When a Σ3(111) grain boundary in Mo with its tight atom taken out, in a 2-fold cell is calculated with r²SCAN (on a learned potential's structure), the RA product is 0.825 fΩ m².